DFT results

Calculations on a free-standing (100) film of 6 cation layers cut from θ (C2/m) Al2O3 (indexed on a 11.8 × 2.9 × 5.6 Å cell, 2×1 cell, with 3 H2O taken up on each face per 33 Å² cell) with r2SCAN+rVV10 (remark: not checked against measurements) yield an energy with respect to the bulk α phase (corundum, R-3c) and gas-phase H2O at 0 K of 25.5 meV per cation and an energy of the crystal that it was cut from relative to the bulk α (corundum, R-3c) phase of 76.9 meV per cation.